Simulation summary

- Si_2O≡Si• dangling bond with added OH, near the SiO2/Si(001) interface, 1.3 angstroms inside the silicon from interface 1: HSE06 hybrid DFT (remark: one site in one model; the site was built around H, so may be tight; a lower structure may be missing; its depth differs with its charge; not checked against measurements) binding energy (positive if bound) relative to a free OH radical, charge 0 before and after 5.16 eV, binding energy (positive if bound) relative to a free OH radical, Fermi level at the VBM of Si 4.88 eV, binding energy (positive if bound) relative to a free OH radical, Fermi level at mid-gap of Si 5.16 eV, OH-radical binding energy, positive if bound, Fermi level at the conduction-band bottom of Si 5.16 eV
- OH-treated Ga dangling bond (N3 back-bonded) near the SiO2/Al0.25Ga0.75N interface on the polar faces, within Al0.25Ga0.75N at 0.5 Å from interface 1, formed by SiO2 and the metal-polar (0001) surface of Al0.25Ga0.75N: HSE06 hybrid DFT (remark: one site in one model; the site was built around H, so may be tight; a lower structure may be missing; the passivant also bonds to other atoms; not checked against measurements) binding energy (positive if bound) relative to a free OH radical, charge 0 before and after 5.26 eV, OH dissociation energy to the free OH radical, Fermi level at the valence-band edge of Al0.25Ga0.75N 2.10 eV, Eb (>0 bound, free OH radical reference) at midgap EF of Al0.25Ga0.75N 3.96 eV, binding energy of OH (positive for bound) referenced to the free OH radical, EF at the conduction-band minimum of Al0.25Ga0.75N 5.21 eV
- regular Si-Si bond with added OH near the interface of Si4O5N2 on Si(001), 1.0 angstroms inside the silicon from interface 1: HSE06 hybrid DFT (remark: one site in one model; a lower structure may be missing; its rebonding leaves an atom further out short of a bond; the defect moves or rebonds away from this site; not checked against measurements) binding energy (positive if bound) relative to a free OH radical, charge 0 before and after 2.73 eV